Crystal & Space group & Case & Theory & Remark & Defect formation energy [eV] \\
\hline
ordered TiTe$_{0.25}$S$_{0.75}$ & P$\bar{6}$m2, #187 & $\mathrm{C_{i}}^{×}$, 32-atom supercell, referenced to the pure elements & SCAN & doubtful: it includes the strain energy of another functional's geometry & 2.11 \\
YSi$_2$TaO$_8$ & I$\bar{4}$m2, #119 & $\mathrm{Ta_{Si}}^{×}$ (site 2 of 2), 36-atom supercell, referenced to the pure elements & PBEsol & - & 2.74 \\
ordered GeS$_{0.25}$Se$_{0.75}$ & Pm, #6 & $\mathrm{V_{Ge}}^{×}$ (site 4 of 4), 32-atom supercell, referenced to the pure elements & PET-OMat-S (machine-learned potential) & doubtful: it includes the strain energy of another functional's geometry & 1.14 \\
ordered Ga$_{0.5}$Al$_{0.5}$P & R3m, #160 & $\mathrm{Li_{i}}^{×}$, 32-atom supercell, referenced to the pure elements & PET-OMat-S+D3(BJ) (machine-learned potential) & - & -0.38 \\
NaBi3 & P63/mmc & neutral Bi-on-Na antisite, 24-atom cell, Bi-rich & rev-vdW-DF2 & doubtful: it includes the strain energy of another functional's geometry & 1.04 \\
ordered AlAs$_{0.75}$P$_{0.25}$ & P$\bar{4}$3m, #215 & $\mathrm{V_{Al}}^{×}$, 32-atom supercell, referenced to the pure elements & PBEsol & doubtful & 4.35 \\
2H-TaS$_2$ & - & $\mathrm{N_{i}}^{×}$, 24-atom simulation cell, S-rich chemical potentials & PBEsol & doubtful: it includes the strain energy of another functional's geometry & 0.95 \\
BiSbTe$_3$ & - & $\mathrm{Bi_{Te}}^{×}$ (next to 2 Bi and 1 Sb) in a sheet, 20-atom supercell, referenced to the pure elements & PBEsol & - & 1.04 \\
BaSrTi2O6 & P4mm & neutral Ba vacancy, 40-atom cell, from the pure elements & PET-OMat-S (machine-learned potential) & - & 7.91 \\
PdPtSi & P31m, #157 & $\mathrm{V_{Pd}}^{×}$, 27-atom supercell, referenced to the pure elements & BLYP & doubtful: it includes the strain energy of another functional's geometry & 0.18 \\
ordered MgSn$_{0.5}$Si$_{0.5}$N$_2$ & I$\bar{4}$, #82 & $\mathrm{Si_{Sn}}^{×}$, 40-atom supercell, referenced to the pure elements & PBEsol & doubtful: it includes the strain energy of another functional's geometry & -2.54 \\
AlGa$_2$N$_3$ & Imm2, #44 & $\mathrm{O_{i}}^{×}$, 30-atom supercell, referenced to the pure elements & PBE & doubtful: it includes the strain energy of another functional's geometry & 1.86 \\
InCuSSe & Pmm2, #25 & $\mathrm{V_{Se}}^{×}$, 32-atom supercell, referenced to the pure elements & PBE+D3 & doubtful: it includes the strain energy of another functional's geometry & 1.77 \\
PbHgPt$_{10}$Si$_2$ & Pmmm, #47 & $\mathrm{Pb_{Pt}}^{×}$ (site 3 of 4), 28-atom supercell, referenced to the pure elements & PBEsol & - & 0.62 \\
LiBeAs & P4/nmm & neutral As vacancy, 48-atom cell, from the pure elements & PBE & - & 3.34 \\
ordered PbZr$_{0.5}$Ti$_{0.5}$O$_3$ & I4mm, #107 & $\mathrm{V_{O}}^{×}$ (next to 1 Zr), 30-atom supercell, referenced to the pure elements & MACE-MPA-0 (machine-learned potential) & - & 4.78 \\